We ran DFT (PBEsol) on Ta3Mo3Pt2 [R32, No. 155] and found that its mass density is 15.76 g/cm3, its ⟨dNN⟩ is 2.591 Å, its lattice parameter along the a axis is 7.127 Å, its c-axis length is 8.772 Å, its mean interatomic distance between molybdenum and its 14 nearest neighbouring atoms is 2.932 Å and its mean interatomic distance between tantalum and its 14 nearest neighbouring atoms is 2.937 Å.
When SrCaAg4 [Cm, No. 8] is calculated with r2SCAN meta-GGA, the mass density is 6.369 g/cm3, the ⟨dNN⟩ is 2.932 Å, the mean interatomic distance between calcium and its 16 nearest neighbouring atoms is 3.507 Å and the mean interatomic distance between strontium and its 16 nearest neighbouring atoms is 3.517 Å.
When BeMg3Te4 [Cm, No. 8] is calculated with r2SCAN meta-GGA, the mass density is 3.997 g/cm3, the ⟨dNN⟩ is 2.627 Å, the unit-cell parameter b is 4.390 Å, the c-axis length is 7.722 Å, the lattice angle β of the conventional cell is 99.41 deg and the mean interatomic distance between magnesium and its 4 nearest neighbouring atoms is 2.783 Å.
We ran r2SCAN meta-GGA on TlGaCl3F3 [P1, No. 1] and found that its mass density is 4.753 g/cm3, its ⟨dNN⟩ is 2.129 Å, its lattice parameter along the a axis is 5.446 Å, its unit-cell parameter b is 5.901 Å, its c-axis length is 6.024 Å and its nearest-neighbor distance averaged over F atoms is 1.855 Å.
We ran r2SCAN meta-GGA on CuAg2VTe4 [P-42m] and found that its mass density is 5.780 g/cm3, its ⟨dNN⟩ is 2.593 Å, its lattice parameter along the a axis is 6.355 Å, its c-axis length is 5.980 Å, its mean interatomic distance between copper and its 4 nearest neighbouring atoms is 2.537 Å and its mean interatomic distance between silver and its 4 nearest neighbouring atoms is 2.733 Å.
We ran r2SCAN meta-GGA on Li2InBiTe4 [P2/m] and found that its mass density is 6.139 g/cm3, its ⟨dNN⟩ is 3.019 Å, its lattice parameter along the a axis is 7.467 Å, its unit-cell parameter b is 4.323 Å, its c-axis length is 7.513 Å and its lattice angle β of the conventional cell is 108.9 deg.
When BaSr2NiS3O [C2/c, No. 15] is calculated with DFT (PBEsol), the mass density is 4.318 g/cm3, the ⟨dNN⟩ is 2.323 Å, the lattice parameter along the a axis is 12.84 Å, the unit-cell parameter b is 9.025 Å, the c-axis length is 7.387 Å and the lattice angle β of the conventional cell is 119.7 deg.
When LuAl2GaN4 [Pmm2, No. 25] is calculated with r2SCAN meta-GGA, the mass density is 6.111 g/cm3, the ⟨dNN⟩ is 1.949 Å, the lattice parameter along the a axis is 3.238 Å, the unit-cell parameter b is 6.545 Å, the c-axis length is 4.547 Å and the ⟨dNN⟩ (Lu site, 4-fold coordination) is 2.156 Å.